Y2Mg2Fe (space group I4/mmm) was studied in DFT-r2SCAN, where its interband part of Im ε(ω) at a photon energy of 0.5 eV equals 51, its interband part of Im ε(ω) at a photon energy of 0.75 eV equals 35, its interband part of Im ε(ω) at a photon energy of 1 eV equals 37, its interband part of Im ε(ω) at a photon energy of 1.25 eV equals 31, its interband part of Im ε(ω) at a photon energy of 1.5 eV equals 26 and its interband part of Im ε(ω) at a photon energy of 2 eV equals 17.

Mg2GaSi (space group P21/m) was studied in DFT-r2SCAN, where its interband part of Im ε(ω) at a photon energy of 0.5 eV equals 6.2, its interband part of Im ε(ω) at a photon energy of 0.75 eV equals 6.8, its interband part of Im ε(ω) at a photon energy of 1 eV equals 5.3, its interband part of Im ε(ω) at a photon energy of 1.25 eV equals 5.8, its interband part of Im ε(ω) at a photon energy of 1.5 eV equals 7.9 and its interband part of Im ε(ω) at a photon energy of 2 eV equals 15.

La3Ni2Rh2Ge4 (space group Immm) was studied in DFT-r2SCAN, where its interband part of Im ε(ω) at a photon energy of 0.5 eV equals 68, its interband part of Im ε(ω) at a photon energy of 0.75 eV equals 46, its interband part of Im ε(ω) at a photon energy of 1 eV equals 36, its interband part of Im ε(ω) at a photon energy of 1.25 eV equals 25, its interband part of Im ε(ω) at a photon energy of 1.5 eV equals 16 and its interband part of Im ε(ω) at a photon energy of 2 eV equals 13.

Within DFT-r2SCAN, Cu5ZnIn2 (space group P4/mmm) is found to have an interband part of Im ε(ω) at a photon energy of 3 eV of 14 and an interband part of Im ε(ω) at a photon energy of 5 eV of 5.8.